DFT results

We ran GFN1-xTB (tight binding) on orthorhombic Ga₂AlAs₃ (space group Imm2) (remark: without LO-TO splitting) and found that its highest-frequency Γ mode without LO–TO splitting is 325 cm^-1.

We ran MACE-MPA-0 (machine-learned potential) on orthorhombic SnSi₄C₅ (space group Imm2) (remark: without LO-TO splitting) and found that its highest-frequency Γ mode without LO–TO splitting is 814 cm^-1.

We ran DFT (PBEsol) on CoTi (space group Pm-3m) (remark: without LO-TO splitting) and found that its highest-frequency Γ mode without LO–TO splitting is 237 cm^-1.

When Ca2MgF6 (space group Immm) is calculated with SevenNet-0 (machine-learned potential) (remark: without LO-TO splitting), the highest-frequency Γ mode without LO–TO splitting is 383 cm^-1.

When SrCaAsBr (space group Pmm2) (on the lattice of SrCaAsI) is calculated with PET-OMat-S (machine-learned potential) (remark: without LO-TO splitting), the highest-frequency Γ mode without LO–TO splitting is 209 cm^-1.

When tetragonal Nb₂RuCo (space group P4/mmm) is calculated with DFT (PBEsol) (remark: not the ground state; without LO-TO splitting), the highest-frequency Γ mode without LO–TO splitting is 218 cm^-1.

When hexagonal Ge₆SiO₈ (space group P6₃mc) is calculated with DFT (PBE) (remark: without LO-TO splitting), the highest-frequency Γ mode without LO–TO splitting is 850 cm^-1.

We ran PBE+D3(BJ) on monoclinic SnSiS₂Se₂ (space group P2/m) (remark: without LO-TO splitting) and found that its highest-frequency Γ mode without LO–TO splitting is 424 cm^-1.